DFT results

Calculations on an O atom (bonded to 4 Ga at 1.90 to 2.15 Å) in indium gallium oxide (amorphous, 2 In per 1 Ga) (defect-free, quenched sample 4) with LAK on r2SCAN geometries (remark: such values missed their lab check; a learned potential made the glass) yield a C_Q (e²qQ/h) of ¹⁷O of 1.43 MHz.
With HSE06 on r2SCAN geometries, we obtain for an O atom (bonded to 1 In and 2 Ga; 2.70 Å from the defect) at an O vacancy (charge +2; the missing O was bonded to 1 In, 1 Ga and 1 Zn; nearest metals Zn at 1.8 Å, In at 2.3 Å, Ga at 2.5 Å, Ga at 3.5 Å and In at 4.0 Å) in low-density amorphous InGaZnO4 (5.24 g/cm³) (remark: such values missed their lab check; a learned potential made the glass; includes a lasting rearrangement of the glass) a C_Q (e²qQ/h) of ¹⁷O of 4.64 MHz.
Calculations on an O atom (bonded to 1 In and 3 Zn; 3.26 Å from the defect) at an O vacancy (charge +2; the missing O was bonded to 4 In; nearest metals In at 2.2 Å, In at 2.3 Å, In at 2.4 Å, In at 2.8 Å and Zn at 3.2 Å) in indium zinc oxide (amorphous, 1 In per 1 Zn) with r²SCAN (remark: such values missed their lab check; a learned potential made the glass; the sign means little, as η is near 1) yield a C_Q (e²qQ/h) of ¹⁷O of -2.10 MHz and an electric-field-gradient (EFG) asymmetry η of 0.95.
Calculations on an O atom (bonded to 2 Ga and 1 Zn; 3.67 Å from the defect) at interstitial H (charge +1; as a hydroxyl; nearest metals Ga at 2.4 Å, Ga at 2.4 Å, Ga at 2.5 Å, Ga at 2.9 Å and Zn at 3.1 Å) in gallium zinc oxide (amorphous, 5 Ga per 1 Zn) with HSE06 on r2SCAN geometries (remark: such values missed their lab check; a learned potential made the glass) yield a C_Q (e²qQ/h) of ¹⁷O of 6.38 MHz.
Calculations on an O atom (bonded to 1 In and 2 Ga; 2.85 Å from the defect) (the higher in coupling of 2 such) at an O vacancy holding two H (charge +2; as one H on metal and a hydroxyl; the missing O was bonded to 3 Ga; nearest metals Ga at 1.9 Å, Ga at 1.9 Å, Ga at 3.1 Å, Ga at 3.8 Å and Ga at 3.9 Å) in indium gallium oxide (amorphous, 1 In per 5 Ga) with r²SCAN (remark: such values missed their lab check; a learned potential made the glass) yield a C_Q (e²qQ/h) of ¹⁷O of 7.00 MHz and an electric-field-gradient (EFG) asymmetry η of 0.57.
Calculations on an O atom (bonded to 1 In, 1 Ga and 1 Zn at 1.82 to 2.14 Å) in In-Ga-Zn oxide (amorphous, 1:4:1 metal atomic ratio) (defect-free, quenched sample 8) with r2SCAN with semicore states (remark: such values missed their lab check; a learned potential made the glass) yield a C_Q (e²qQ/h) of ¹⁷O of 5.42 MHz.
Calculations on an O atom (bonded to 2 Ga and 1 Zn; to 1 Ga and 2 Zn without the defect; 2.79 Å from the defect) at interstitial H (charge -1; as H on metal; nearest metals Ga at 1.5 Å, Ga at 2.6 Å, Zn at 2.9 Å, Zn at 3.0 Å and Ga at 3.1 Å) in amorphous Ga-Zn oxide (Ga:Zn = 1:2) with LAK on r2SCAN geometries (remark: such values missed their lab check; a learned potential made the glass; usually not the lowest form at this charge; includes a lasting rearrangement of the glass) yield a C_Q (e²qQ/h) of ¹⁷O of 4.50 MHz.
With LAK on r2SCAN geometries, we obtain for an O atom (bonded to 3 In and 1 Zn; 3.85 Å from the defect) at an O vacancy holding two H (charge +2; as one H on metal and a hydroxyl; the missing O was bonded to 1 In and 3 Zn; nearest metals Zn at 1.7 Å, In at 1.9 Å, Zn at 2.2 Å, Zn at 2.7 Å and In at 3.3 Å) in indium zinc oxide (amorphous, 1 In per 2 Zn) (remark: such values missed their lab check; a learned potential made the glass) a C_Q (e²qQ/h) of ¹⁷O of 1.28 MHz.
With HSE06 on r2SCAN geometries, we obtain for an O atom (bonded to 3 In and 1 Zn; 3.44 Å from the defect) at an O vacancy with one H 3.4 Å away (charge -1; as H on metal; the missing O was bonded to 3 In and 1 Zn; the metals nearest to the vacant site are In at 1.7 Å, Zn at 2.0 Å, Zn at 2.2 Å, Zn at 2.7 Å and Zn at 3.0 Å) in amorphous In-Zn oxide (In:Zn = 1:3) (remark: such values missed their lab check; a learned potential made the glass; it may ionize in a larger cell; metals trap two of the electrons, and in HSE06 such forms are almost never as stable as charge +1) a C_Q (e²qQ/h) of ¹⁷O of -1.94 MHz.
Calculations on an O atom (bonded to 1 In, 2 Ga and 1 Zn at 1.90 to 2.32 Å) in amorphous In-Ga-Zn oxide (In:Ga:Zn = 2:1:3) (defect-free, quenched sample 7) with LAK on r2SCAN geometries (remark: such values missed their lab check; a learned potential made the glass) yield a C_Q (e²qQ/h) of ¹⁷O of -1.51 MHz.
Calculations on an O atom (bonded to 3 Ga; 2.70 Å from the defect) at interstitial H (charge -1; as H on metal; nearest metals Ga at 1.6 Å, Zn at 1.8 Å, Ga at 3.0 Å, Ga at 3.1 Å and Ga at 3.2 Å) in amorphous Ga-Zn oxide (Ga:Zn = 2:1) with HSE06 on r2SCAN geometries (remark: such values missed their lab check; a learned potential made the glass; usually not the lowest form at this charge; includes a lasting rearrangement of the glass) yield a C_Q (e²qQ/h) of ¹⁷O of 7.02 MHz.
With HSE06 on r2SCAN geometries, we obtain for an O atom (neighbours Ga at 1.82 Å (which has 5 O), Ga at 1.86 Å (5 O), In at 2.07 Å (5 O); 3.01 Å from the defect) at an O vacancy (charge 0; the missing O was bonded to 1 In and 2 Ga; nearest metals Ga at 1.6 Å, Ga at 1.6 Å, In at 2.3 Å, Ga at 3.5 Å and Ga at 3.8 Å) in In-Ga-Zn oxide (amorphous, 2:3:1 metal atomic ratio) (remark: such values missed their lab check; a learned potential made the glass; the sign means little, as η is near 1) a C_Q (e²qQ/h) of ¹⁷O of 4.84 MHz and an electric-field-gradient (EFG) asymmetry η of 0.86.
Calculations on an O atom (bonded to 3 In and 1 Zn; 2.87 Å from the defect) at an O vacancy holding one H (charge +1; as H on metal; the missing O was bonded to 3 In and 1 Zn; nearest metals In at 2.3 Å, In at 2.4 Å, In at 2.4 Å, Zn at 2.7 Å and In at 2.9 Å) in indium zinc oxide (amorphous, 2 In per 1 Zn) with r²SCAN (remark: such values missed their lab check; a learned potential made the glass; the structure isn't a minimum in HSE06; includes a lasting rearrangement of the glass) yield a C_Q (e²qQ/h) of ¹⁷O of -3.16 MHz and an electric-field-gradient (EFG) asymmetry η of 0.83.
Calculations on an O atom (bonded to 2 In and 2 Zn; 3.61 Å from the defect) at an O vacancy holding one H (charge -1; as H on metal; the missing O was bonded to 2 In and 1 Zn; nearest metals In at 1.7 Å, Zn at 1.8 Å, In at 2.6 Å, Zn at 2.8 Å and In at 3.0 Å) in indium zinc oxide (amorphous, 1 In per 5 Zn) with r²SCAN (remark: such values missed their lab check; a learned potential made the glass; it may ionize in a larger cell; metals trap two of the electrons, and in HSE06 such forms are almost never as stable as charge +1; the sign means little, as η is near 1) yield a C_Q (e²qQ/h) of ¹⁷O of -3.39 MHz and an electric-field-gradient (EFG) asymmetry η of 0.95.
With HSE06 on r2SCAN geometries, we obtain for an O atom (bonded to 2 In, 1 Ga and 1 Zn; 2.85 Å from the defect) at an O vacancy with one H 2.7 Å away (charge -1; as H on metal; the missing O was bonded to 1 In and 3 Zn; the metals nearest to the vacant site are Zn at 1.6 Å, Zn at 1.8 Å, In at 2.0 Å, Zn at 2.2 Å and Zn at 3.1 Å) in In-Ga-Zn oxide (amorphous, 5:1:6 metal atomic ratio) (remark: such values missed their lab check; a learned potential made the glass; it may ionize in a larger cell; metals trap two of the electrons, and in HSE06 such forms are almost never as stable as charge +1) a C_Q (e²qQ/h) of ¹⁷O of 1.76 MHz.
Calculations on an O atom (bonded to 3 Ga; 2.99 Å from the defect) at an O vacancy holding one H (charge +1; as H on metal; the missing O was bonded to 3 Ga; nearest metals Ga at 1.7 Å, Ga at 1.9 Å, Ga at 2.3 Å, Ga at 3.0 Å and Ga at 3.7 Å) in Ga2O3 (amorphous) with r²SCAN (remark: such values missed their lab check; a learned potential made the glass) yield a C_Q (e²qQ/h) of ¹⁷O of 6.31 MHz and an electric-field-gradient (EFG) asymmetry η of 0.33.
With r²SCAN, we obtain for an O atom (bonded to 4 Zn; 3.62 Å from the defect) at an O vacancy (charge 0; the missing O was bonded to 1 Ga and 3 Zn; nearest metals Zn at 1.5 Å, Zn at 1.6 Å, Zn at 1.6 Å, Ga at 2.6 Å and Zn at 3.2 Å) in gallium zinc oxide (amorphous, 1 Ga per 5 Zn) (remark: such values missed their lab check; a learned potential made the glass) a C_Q (e²qQ/h) of ¹⁷O of 2.76 MHz and an electric-field-gradient (EFG) asymmetry η of 0.18.
With HSE06 on r2SCAN geometries, we obtain for an O atom (bonded to 2 Ga and 1 Zn; 2.77 Å from the defect) at an O vacancy holding two H (charge 0; as two H on metals; the missing O was bonded to 1 In, 1 Ga and 1 Zn; nearest metals Zn at 1.8 Å, Ga at 2.1 Å, In at 2.6 Å, Ga at 3.1 Å and Ga at 3.2 Å) in In-Ga-Zn oxide (amorphous, 1:2:1 metal atomic ratio) (remark: such values missed their lab check; a learned potential made the glass) a C_Q (e²qQ/h) of ¹⁷O of 5.35 MHz.
With LAK on r2SCAN geometries, we obtain for an O atom (bonded to 1 In, 2 Ga and 1 Zn; 3.02 Å from the defect) at interstitial H (charge +1; as a hydroxyl; nearest metals Zn at 2.5 Å, Zn at 2.5 Å, In at 2.6 Å, In at 2.7 Å and In at 2.8 Å) in In-Ga-Zn oxide (amorphous, 1:3:2 metal atomic ratio) (remark: such values missed their lab check; a learned potential made the glass) a C_Q (e²qQ/h) of ¹⁷O of -1.03 MHz.
Calculations on an O atom (bonded to 3 In; to 4 In without the defect; 2.52 Å from the defect) at interstitial H (charge -1; as H on metal; nearest metals In at 1.7 Å, In at 2.5 Å, In at 3.1 Å, In at 3.3 Å and In at 3.4 Å) in indium zinc oxide (amorphous, 5 In per 1 Zn) with LAK on r2SCAN geometries (remark: such values missed their lab check; a learned potential made the glass; usually not the lowest form at this charge; includes a lasting rearrangement of the glass) yield a C_Q (e²qQ/h) of ¹⁷O of 5.01 MHz.
With r²SCAN, we obtain for an O atom (bonded to 1 In and 2 Ga; 2.77 Å from the defect) at an O vacancy holding two H (charge 0; as two H on metals; the missing O was bonded to 1 In and 2 Ga; nearest metals Ga at 2.0 Å, Ga at 2.2 Å, In at 2.3 Å, Ga at 2.8 Å and Ga at 3.5 Å) in indium gallium oxide (amorphous, 1 In per 2 Ga) (remark: such values missed their lab check; a learned potential made the glass) a C_Q (e²qQ/h) of ¹⁷O of 4.73 MHz and an electric-field-gradient (EFG) asymmetry η of 0.69.
Calculations on an O atom (bonded to 1 In and 3 Ga; 2.81 Å from the defect) at an O vacancy holding one H (charge -1; as H on metal; the missing O was bonded to 2 In and 2 Ga; nearest metals Ga at 1.6 Å, Ga at 1.7 Å, In at 2.5 Å, In at 2.9 Å and In at 3.5 Å) in In-Ga-Zn oxide (amorphous, 3:2:1 metal atomic ratio) with HSE06 on r2SCAN geometries (remark: such values missed their lab check; a learned potential made the glass; metals trap two of the electrons, and in HSE06 such forms are almost never as stable as charge +1; includes a lasting rearrangement of the glass) yield a C_Q (e²qQ/h) of ¹⁷O of 2.46 MHz.
Calculations on an O atom (bonded to 1 Ga and 2 Zn; 3.51 Å from the defect) at an O vacancy (charge +2; the missing O was bonded to 2 Ga and 1 Zn; nearest metals Ga at 2.7 Å, Ga at 3.2 Å, Ga at 3.3 Å, Zn at 3.4 Å and Ga at 3.5 Å) in gallium zinc oxide (amorphous, 1 Ga per 1 Zn) with HSE06 on r2SCAN geometries (remark: such values missed their lab check; a learned potential made the glass; includes a lasting rearrangement of the glass) yield a C_Q (e²qQ/h) of ¹⁷O of 4.49 MHz.
Calculations on an O atom (bonded to 2 In, 1 Ga and 1 Zn; 2.97 Å from the defect) at an O vacancy with one H 3.4 Å away (charge -1; as H on metal; the missing O was bonded to 3 In and 1 Zn; the metals nearest to the vacant site are Ga at 1.6 Å, In at 1.7 Å, In at 2.4 Å, Zn at 3.0 Å and In at 3.6 Å) in In-Ga-Zn oxide (amorphous, 2:1:1 metal atomic ratio) with LAK on r2SCAN geometries (remark: such values missed their lab check; a learned potential made the glass; metals trap two of the electrons, and in HSE06 such forms are almost never as stable as charge +1; the sign means little, as η is near 1) yield a C_Q (e²qQ/h) of ¹⁷O of 1.68 MHz.
Calculations on an O atom (bonded to 2 In and 2 Ga at 2.00 to 2.16 Å) in amorphous In-Ga oxide (In:Ga = 3:1) (defect-free, quenched sample 6) with r2SCAN with semicore states (remark: such values missed their lab check; a learned potential made the glass) yield a C_Q (e²qQ/h) of ¹⁷O of -1.63 MHz.
Calculations on an O atom (bonded to 3 In and 1 Zn; 2.49 Å from the defect) at an O vacancy (charge +2; the missing O was bonded to 3 In; nearest metals In at 2.3 Å, In at 2.4 Å, In at 2.5 Å, Zn at 3.2 Å and In at 3.4 Å) in amorphous In-Ga-Zn oxide (In:Ga:Zn = 2:1:2) with LAK on r2SCAN geometries (remark: such values missed their lab check; a learned potential made the glass; includes a lasting rearrangement of the glass) yield a C_Q (e²qQ/h) of ¹⁷O of 2.16 MHz.